Simulation summary

1. A15 Nb$_{3}$Si (Pm$\bar{3}$n): r2SCAN crystal density 7.698 g cm⁻³, avg. NN distance r$_{NN}$ 2.623 Å, cell parameter a 5.096 Å, average nearest-neighbor distance at the 12-coordinate Si site 2.849 Å; vs expt.: a = 5.12 Å (A15, metastable, made by explosive compression); Nb3Si (Ti3P type, P42/n): density 7.53 g/cm³
2. GaSb$_{11}$ (Cm): PBEsol crystal density 6.822 g cm⁻³, avg. NN distance r$_{NN}$ 2.873 Å, cell parameter a 18.34 Å, unit cell dimension b 6.025 Å, lattice constant c 6.213 Å, conventional unit cell angle β 92.68 deg